{"formula": "La2Al2Ge", "sg": "Cmcm", "case": "neutral La vacancy (12-fold site), 30-atom cell, from the pure elements", "xc": "DFT-LDA", "remark": "doubtful: it includes the strain energy of another functional's geometry", "E_form [eV]": 4.02}
{"formula": "Zr10MnSb5", "sg": "C2", "case": "Vac_Zr^{0} (15-fold site), 32-atom cell, from the pure elements", "xc": "r2SCAN meta-GGA", "E_form [eV]": 2.24}
{"formula": "YCu6Ge2", "sg": "P4/mmm", "case": "H_i^{0}, 36-atom cell, from the pure elements", "xc": "DFT (PBEsol)", "E_form [eV]": 0.01}
{"formula": "Ti2Hf2MoC5", "sg": "R-3m", "case": "neutral B interstitial, 40-atom cell, from the pure elements", "xc": "PET-OMat-S (machine-learned potential)", "E_form [eV]": 1.73}
{"formula": "Zr2Co2Au", "sg": "P4/mbm", "case": "Vac_Co^{0}, 30-atom cell, from the pure elements", "xc": "r2SCAN meta-GGA", "E_form [eV]": 0.09}
{"formula": "SrCuMnSe3", "sg": "P21/m", "case": "Vac_Se^{0} (next to 3 Mn), 24-atom cell, from the pure elements", "xc": "DFT (PBEsol)", "E_form [eV]": 1.44}
{"formula": "MgZr3Ti2", "sg": "P4/mmm", "case": "neutral Ti vacancy, 24-atom cell, from the pure elements", "xc": "optB88-vdW", "remark": "doubtful: it includes the strain energy of another functional's geometry", "E_form [eV]": 2.07}
{"formula": "InGa4P4As", "sg": "R3m", "case": "P_Ga^{0} (site 4 of 4), 30-atom cell, from the pure elements", "xc": "HSE06 hybrid DFT", "E_form [eV]": 3.20}
{"formula": "Al3BN2P2", "sg": "P3m1", "case": "B_Al^{0} (site 2 of 3), 32-atom cell, from the pure elements", "xc": "HSE06 hybrid DFT", "remark": "doubtful: it includes the strain energy of another functional's geometry", "E_form [eV]": 3.88}
{"formula": "Sr2OsH6", "sg": "Fm-3m", "case": "neutral Os vacancy, 72-atom cell, from the pure elements", "xc": "DFT (PBEsol)", "E_form [eV]": 6.36}
{"formula": "LaV2Si2C", "sg": "P4/mmm", "case": "Va_C^{0}, 24-atom cell, from the pure elements", "xc": "DFT (PBEsol)", "E_form [eV]": 1.29}
{"formula": "ZrRhCuSi2", "sg": "I-4m2", "case": "Vac_Cu^{0}, 25-atom cell, from the pure elements", "xc": "rMS-RPBEl", "remark": "doubtful: it includes the strain energy of another functional's geometry", "E_form [eV]": 0.85}
{"formula": "RuZnSn4", "sg": "I4/mcm", "case": "Sn_Zn^{0}, 24-atom cell, from the pure elements", "xc": "HSE06 hybrid DFT", "remark": "doubtful: it includes the strain energy of another functional's geometry", "E_form [eV]": 1.77}
{"formula": "Ba2Ag6As5", "sg": "I4/mmm", "case": "Vac_Ba^{0}, 26-atom cell, from the pure elements", "xc": "OFR2", "remark": "doubtful: it includes the strain energy of another functional's geometry", "E_form [eV]": 3.83}
{"formula": "RuPt2CuAl8", "sg": "P422", "case": "neutral Ru-on-Pt antisite (next to 8 Al and 2 Cu), 24-atom cell, from the pure elements", "xc": "r2SCAN-L", "E_form [eV]": 0.61}
{"formula": "Cd4SSe2Te", "sg": "Amm2", "case": "Te_i^{0}, 32-atom cell, from the pure elements", "xc": "MACE-MPA-0 (machine-learned potential)", "remark": "doubtful", "E_form [eV]": 1.55}